According to DFT-PBEsol, AuPtCa4 in P4/mmm, No. 123 has an elastic constant C33 of 81.79 GPa, an elastic constant C44 of 8.27 GPa, a Poisson's ratio (Hill average) of 0.344, a longitudinal speed of sound in a polycrystal of 3.398 km/s, a transverse speed of sound in a polycrystal of 1.655 km/s and an elastic Debye temperature of 181.1 K.

At the DFT-PBEsol level, AlIr2ZrCa in I-4m2, No. 119 shows an elastic constant C33 of 222.9 GPa, an elastic constant C44 of 27.54 GPa, a Poisson's ratio (Hill average) of 0.377, a longitudinal speed of sound in a polycrystal of 4.373 km/s, a transverse speed of sound in a polycrystal of 1.942 km/s and an elastic Debye temperature of 241.1 K.

At the DFT-PBEsol level, Ni2LaBaAs2 in P-3m1, No. 164 shows an elastic constant C33 of 122.6 GPa, an elastic constant C44 of 38.70 GPa, a Poisson's ratio (Hill average) of 0.301, a longitudinal speed of sound in a polycrystal of 4.410 km/s, a transverse speed of sound in a polycrystal of 2.352 km/s and an elastic Debye temperature of 281.4 K.

According to DFT-PBEsol, Ta2ZrHfSi2 in I4mm, No. 107 has an elastic constant C33 of 351.8 GPa, an elastic constant C44 of 88.48 GPa and a Poisson's ratio (Hill average) of 0.324.

According to DFT-HSE06, ScPd2Zn3 in P6/mmm has an elastic constant C33 of 223.8 GPa, an elastic constant C44 of 42.14 GPa and a Poisson's ratio (Hill average) of 0.332.

According to DFT-PBEsol, In5Rh4Ir in P4/mmm, No. 123 has an elastic constant C33 of 215.6 GPa, an elastic constant C44 of 92.39 GPa, a Poisson's ratio (Hill average) of 0.332, a longitudinal speed of sound in a polycrystal of 4.747 km/s, a transverse speed of sound in a polycrystal of 2.382 km/s and an elastic Debye temperature of 313.8 K.

At the DFT-PBEsol level, ZrCaP in P4/nmm, No. 129 shows an elastic constant C33 of 133.6 GPa, an elastic constant C44 of 47.92 GPa, a Poisson's ratio (Hill average) of 0.255, a longitudinal speed of sound in a polycrystal of 5.741 km/s, a transverse speed of sound in a polycrystal of 3.295 km/s and an elastic Debye temperature of 392.1 K.

According to DFT-PBEsol, AlFeMnMoV in R3m, No. 160 has an elastic constant C33 of 420.8 GPa, an elastic constant C44 of 118.3 GPa, a Poisson's ratio (Hill average) of 0.278, a longitudinal speed of sound in a polycrystal of 7.252 km/s, a transverse speed of sound in a polycrystal of 4.019 km/s and an elastic Debye temperature of 578.0 K.

According to DFT-PBEsol, TlLi2Cl3 in P-4m2, No. 115 has an elastic constant C33 of 38.68 GPa, an elastic constant C44 of 11.69 GPa, a Poisson's ratio (Hill average) of 0.339, a longitudinal speed of sound in a polycrystal of 3.171 km/s, a transverse speed of sound in a polycrystal of 1.565 km/s and an elastic Debye temperature of 185.4 K.

At the DFT-PBEsol level, Zn5CdSe4S2 in P31m, No. 157 shows an elastic constant C33 of 124.0 GPa, an elastic constant C44 of 22.33 GPa, a highest zone-centre vibration of the computed cell of 305.2 cm⁻¹, a Poisson's ratio (Hill average) of 0.322, a longitudinal speed of sound in a polycrystal of 4.450 km/s and a transverse speed of sound in a polycrystal of 2.279 km/s.

According to DFT-PBEsol, SnLiRbCl6 in P312, No. 149 has an elastic constant C33 of 17.56 GPa, an elastic constant C44 of 6.67 GPa, a Poisson's ratio (Hill average) of 0.306, a longitudinal speed of sound in a polycrystal of 2.899 km/s, a transverse speed of sound in a polycrystal of 1.534 km/s and an elastic Debye temperature of 165.1 K.

According to DFT-PBEsol, HfSc4N4 in R-3m, No. 166 has an elastic constant C33 of 290.7 GPa, an elastic constant C44 of 65.31 GPa, a Poisson's ratio (Hill average) of 0.241, a longitudinal speed of sound in a polycrystal of 7.051 km/s, a transverse speed of sound in a polycrystal of 4.117 km/s and an elastic Debye temperature of 583.2 K.

At the DFT-PBEsol level, RuCoSrGe2 in I-4m2, No. 119 shows an elastic constant C33 of 114.2 GPa, an elastic constant C44 of 63.63 GPa, a Poisson's ratio (Hill average) of 0.238, a longitudinal speed of sound in a polycrystal of 4.805 km/s, a transverse speed of sound in a polycrystal of 2.817 km/s and an elastic Debye temperature of 355.7 K.

At the DFT-PBEsol level, μ-Ni6Ta7 shows an elastic constant C33 of 410.3 GPa, an elastic constant C44 of 85.20 GPa, a Poisson's ratio (Hill average) of 0.303, a longitudinal speed of sound in a polycrystal of 5.063 km/s, a transverse speed of sound in a polycrystal of 2.693 km/s and an elastic Debye temperature of 371.2 K.

According to DFT-PBEsol, TiWC2 in P31m, No. 157 has an elastic constant C33 of 488.5 GPa, an elastic constant C44 of 116.6 GPa, a Poisson's ratio (Hill average) of 0.352, a longitudinal speed of sound in a polycrystal of 6.161 km/s, a transverse speed of sound in a polycrystal of 2.946 km/s and an elastic Debye temperature of 443.4 K.

At the DFT-PBEsol level, Pt3Rh2 in I4/mmm, No. 139 shows an elastic constant C33 of 404.9 GPa, an elastic constant C44 of 134.8 GPa, a Poisson's ratio (Hill average) of 0.326, a longitudinal speed of sound in a polycrystal of 4.940 km/s, a transverse speed of sound in a polycrystal of 2.509 km/s and an elastic Debye temperature of 344.0 K.

According to DFT-PBEsol, CoSrO6At in P312, No. 149 has an elastic constant C33 of 112.2 GPa, an elastic constant C44 of 41.54 GPa, a Poisson's ratio (Hill average) of 0.298, a longitudinal speed of sound in a polycrystal of 5.178 km/s, a transverse speed of sound in a polycrystal of 2.780 km/s and an elastic Debye temperature of 384.7 K.

At the DFT-r2SCAN level, AlHgCdCuS4 in I-4, No. 82 shows an elastic constant C33 of 88.36 GPa, an elastic constant C44 of 34.61 GPa, an energy of mixing from CuHg2AlS4 and CuCd2AlS4 in the I-4 structure of -0.328 meV/atom, a Poisson's ratio (Hill average) of 0.346, a longitudinal speed of sound in a polycrystal of 4.539 km/s and a transverse speed of sound in a polycrystal of 2.203 km/s.

According to DFT-PBEsol, NiHf6Se2 in P-62m, No. 189 has an elastic constant C33 of 214.8 GPa, an elastic constant C44 of 82.18 GPa, a Poisson's ratio (Hill average) of 0.286, a longitudinal speed of sound in a polycrystal of 4.261 km/s, a transverse speed of sound in a polycrystal of 2.331 km/s and an elastic Debye temperature of 294.0 K.

According to DFT-PBEsol, Hg2CdPbSe4 in I-42m, No. 121 has an elastic constant C33 of 51.82 GPa, an elastic constant C44 of 3.05 GPa, a highest zone-centre vibration of the computed cell of 173.2 cm⁻¹, an energy of mixing from PbCd3Se4 and PbHg3Se4 in the I-42m structure of 2.666 meV/atom, a Poisson's ratio (Hill average) of 0.449 and a longitudinal speed of sound in a polycrystal of 2.750 km/s.

According to DFT-PBEsol, GaCuZr4 in P4/mcc, No. 124 has an elastic constant C33 of 132.2 GPa, an elastic constant C44 of 29.02 GPa, a Poisson's ratio (Hill average) of 0.398, a longitudinal speed of sound in a polycrystal of 4.537 km/s, a transverse speed of sound in a polycrystal of 1.866 km/s and an elastic Debye temperature of 235.5 K.

At the DFT-PBEsol level, Nb2TaC2 in R-3m, No. 166 shows an elastic constant C33 of 458.1 GPa, an elastic constant C44 of 117.8 GPa, a Poisson's ratio (Hill average) of 0.274, a longitudinal speed of sound in a polycrystal of 6.655 km/s, a transverse speed of sound in a polycrystal of 3.715 km/s and an elastic Debye temperature of 528.6 K.

At the DFT-PBEsol level, Zn2Cu4Y in I4/mmm, No. 139 shows an elastic constant C33 of 219.3 GPa, an elastic constant C44 of 33.33 GPa, a Poisson's ratio (Hill average) of 0.340, a longitudinal speed of sound in a polycrystal of 4.679 km/s, a transverse speed of sound in a polycrystal of 2.303 km/s and an elastic Debye temperature of 318.2 K.

At the DFT-PBEsol level, Al2ZnTi3 in P4/mmm, No. 123 shows an elastic constant C33 of 165.1 GPa, an elastic constant C44 of 114.6 GPa, a Poisson's ratio (Hill average) of 0.281, a longitudinal speed of sound in a polycrystal of 6.569 km/s, a transverse speed of sound in a polycrystal of 3.624 km/s and an elastic Debye temperature of 482.8 K.

According to DFT-PBEsol, ZnAuHf4N2 in P-6m2, No. 187 has an elastic constant C33 of 284.6 GPa, an elastic constant C44 of 67.17 GPa, a Poisson's ratio (Hill average) of 0.293, a longitudinal speed of sound in a polycrystal of 4.531 km/s, a transverse speed of sound in a polycrystal of 2.453 km/s and an elastic Debye temperature of 327.6 K.

At the DFT-PBEsol level, NbPd4 in I4/m shows an elastic constant C33 of 289.9 GPa, an elastic constant C44 of 112.9 GPa, a Poisson's ratio (Hill average) of 0.338, a longitudinal speed of sound in a polycrystal of 5.301 km/s, a transverse speed of sound in a polycrystal of 2.625 km/s and an elastic Debye temperature of 356.3 K.

According to DFT-PBEsol, ZrYAs in I4/mmm, No. 139 has an elastic constant C33 of 203.3 GPa, an elastic constant C44 of 62.47 GPa, a Poisson's ratio (Hill average) of 0.264, a longitudinal speed of sound in a polycrystal of 5.152 km/s, a transverse speed of sound in a polycrystal of 2.919 km/s and an elastic Debye temperature of 348.4 K.

According to DFT-PBEsol, HfTi3C2 in P-3m1 has an elastic constant C33 of 250.5 GPa, an elastic constant C44 of 22.16 GPa and a Poisson's ratio (Hill average) of 0.313.

At the DFT-PBEsol level, Ir3Ti in P6_3/mmc, No. 194 shows an elastic constant C33 of 609.4 GPa, an elastic constant C44 of 143.8 GPa, a Poisson's ratio (Hill average) of 0.270, a longitudinal speed of sound in a polycrystal of 5.482 km/s, a transverse speed of sound in a polycrystal of 3.077 km/s and an elastic Debye temperature of 421.8 K.

At the DFT-PBEsol level, AlAgMo3Nb3 in R3, No. 146 shows an elastic constant C33 of 285.1 GPa, an elastic constant C44 of 103.0 GPa and a Poisson's ratio (Hill average) of 0.329.

According to DFT-PBEsol, Sc2Hf2Co3 in R-3m has an elastic constant C33 of 196.3 GPa, an elastic constant C44 of 75.93 GPa, a Poisson's ratio (Hill average) of 0.314, a longitudinal speed of sound in a polycrystal of 4.777 km/s, a transverse speed of sound in a polycrystal of 2.488 km/s and an elastic Debye temperature of 325.8 K.

According to DFT-PBEsol, Hf2Zr3C2N3 in I4/mmm has an elastic constant C33 of 569.0 GPa, an elastic constant C44 of 164.1 GPa, a Poisson's ratio (Hill average) of 0.210, a longitudinal speed of sound in a polycrystal of 7.295 km/s, a transverse speed of sound in a polycrystal of 4.417 km/s and an elastic Debye temperature of 635.2 K.